Calculated properties

Q: What does HSEsol give for Cd2GeTe4 [I-4] (on the lattice of Hg2GeTe4) (remark: without LO-TO splitting)?
A: The highest Γ-point phonon frequency is 248 1/cm.

Task: estimate the r²SCAN+D3(BJ)-ATM result for alpha-PbO2-type GeO₂ (+1.5% [010]/[100] shear strain) (remark: without LO-TO splitting).
Answer: highest Γ-point phonon frequency 828 1/cm
When unstrained GeO2 (rutile, P42/mnm) is measured, the highest zone-centre phonon is 870 cm⁻¹ (single crystal, B2g, Raman).

Task: estimate the r²SCAN+D3(BJ)-ATM result for Al₂Se₅ [I4/m] (+0.5% biaxial strain parallel to (001)) (remark: without LO-TO splitting).
Answer: highest Γ-point phonon frequency 419 1/cm

Q: What does WC give for CuIn2PSe2 [I-4m2] (remark: without LO-TO splitting)?
A: The highest Γ-point phonon frequency is 310 1/cm.

Q: What does PET-OMat-S (machine-learned potential) give for Ba3La3AlGa2Si3 [C2] (on the lattice of Ca3La3AlGa2Si3) (remark: without LO-TO splitting)?
A: The highest Γ-point phonon frequency is 362 1/cm.

Q: What does PET-OMAD-S (machine-learned potential) give for In₅AlP₆ [Pmm2] (remark: without LO-TO splitting)?
A: The highest Γ-point phonon frequency is 407 1/cm.

Q: What does DFT (PBEsol) give for CdAs2 [I4122] (at 3 GPa) (remark: without LO-TO splitting)?
A: The highest Γ-point phonon frequency is 263 1/cm.

Q: What does DFT (PBEsol) give for AuAg₄In [P3m1] (remark: without LO-TO splitting)?
A: The highest Γ-point phonon frequency is 175 1/cm.

Q: What does DFT (LDA) give for HgZn₂Te₃ [P3m1] (remark: without LO-TO splitting)?
A: The highest Γ-point phonon frequency is 195 1/cm.

Q: What does PET-OMAD-S (machine-learned potential) give for MgScCu₂ [Fm3̄m] (remark: without LO-TO splitting)?
A: The highest Γ-point phonon frequency is 277 1/cm.

Q: What does revPBE0+SOC give for NaSc₂BiO₆ [R3] (remark: without LO-TO splitting)?
A: The highest Γ-point phonon frequency is 661 1/cm.

Q: What does DFT (r2SCAN) give for spinel CdGa₂O₄ (remark: without LO-TO splitting)?
A: The highest Γ-point phonon frequency is 720 1/cm.